Calculated properties

Crystal & Space group & System & Method & Remark & Isotropic ⁶⁷Zn hyperfine coupling a [MHz] & Axial ⁶⁷Zn hyperfine coupling b (A∥ = a + 2b) [MHz] \\
\hline
2H-AlN & - & Zn$_\text{Al}$–Mg$_\text{Al}$, charge 0, spin 1, about Cs symmetry, nucleus: Zn with 4 N at 1.93 to 2.13 Å, part of the defect, 2.06 Å from the atom with the most spin & r2SCAN on HSE06 geometries & the isotropic part lacks core polarization & -51.8 & 3.89 \\
wurtzite ZnO & #186 & Mg$_\text{Zn}$–Cu$_\text{Zn}$, charge 0, spin 1/2, about C1 symmetry, nucleus: Zn with 4 O at 1.96 to 1.99 Å, 3.17 Å from the atom with the most spin & HSE06 hybrid DFT & the isotropic part lacks core polarization & -1.96 & -0.20 \\
zincblende SiGe & - & Zn$_\text{Si}$ center, an ordered alloy, charge -1, spin 1/2, about Cs symmetry, nucleus: Zn with 4 Ge at 2.38 to 2.50 Å, part of the defect, 2.5 Å from the atom with the most spin & r2SCAN on HSE06 geometries & probably depends on the cell's size; the isotropic part lacks core polarization & -9.07 & 6.57 \\
cubic In$_2$O$_3$ & - & Zn$_\text{In}$–Ti$_\text{In}$, charge +1, spin 1/2, on the In site with 6 O at a mean 2.19 Å and the In site with 6 O at a mean 2.19 Å, about C1 symmetry, nucleus: Zn with 4 O at 1.98 to 2.13 Å, part of the defect, 2.68 Å from the atom with the most spin & r2SCAN on HSE06 geometries & a lower, rearranged state exists; the isotropic part lacks core polarization & -17.1 & 1.99 \\
α-Al$_2$O$_3$ & - & H$_\text{i}$–Zn$_\text{Al}$, charge +2, spin 1, about C1 symmetry, nucleus: Zn with 3 O at 1.86 to 1.89 Å, part of the defect, 3.12 Å from the atom with the most spin & HSE06 hybrid DFT & the isotropic part lacks core polarization & -0.12 & 0.10 \\
InGaZnO4 & P2/m & Li on Zn's site next to Mg on Zn's site, Ga and Zn ordered in rows, charge 0, spin 1/2, about C1 symmetry, nucleus: Zn with 4 O at 1.97 to 2.03 Å, 2.03 Å from the atom with the most spin & PBEsol on HSE06 geometries & the isotropic part lacks core polarization & -13.6 & -1.66 \\
wurtzite GaN & #186 & Zn$_\text{Ga}$–Mg$_\text{Ga}$, charge -1, spin 1/2, about C1 symmetry, nucleus: Zn with 4 N at 1.99 to 2.06 Å, part of the defect, 2.06 Å from the atom with the most spin & DD-PBE0 on HSE06 geometries & the isotropic part lacks core polarization & -42.2 & 7.11 \\
diamond cubic Si & Fd-3m & Zn on Si's site next to interstitial Cr, charge +1, spin 3/2, about C3v symmetry, nucleus: Zn with 4 Si at 2.28 to 2.55 Å and 1 Cr at 2.45 Å, part of the defect, 2.45 Å from the atom with the most spin & DD-PBE0 on HSE06 geometries & may be spin-contaminated; rough, as it's sensitive to the k-mesh; the isotropic part lacks core polarization & 2.32 & 1.67 \\